DFT results

Ca2LaInSe3S (Pm, No. 6) / PBEsol / Voigt–Reuss–Hill shear modulus 23.17 GPa / Young's modulus (Voigt–Reuss–Hill average) 59.83 GPa / max. Γ phonon freq. (computed cell) 222.1 cm^-1 / formation energy referenced to the P2/m phases of Ca2LaInSe4 and Ca2LaInS4 1.374 meV atom⁻¹ / ν (Hill average) 0.291 / aggregate compressional wave velocity V_P 4.089 km/s
PdAg4Sn (C2/m, No. 12) / MACE-MPA-0 (machine-learned potential) / Voigt–Reuss–Hill shear modulus 22.05 GPa / Young's modulus (Voigt–Reuss–Hill average) 60.66 GPa / ν (Hill average) 0.375 / aggregate compressional wave velocity V_P 3.333 km/s / polycrystalline shear wave velocity 1.488 km/s / θ_D^el 189.9 K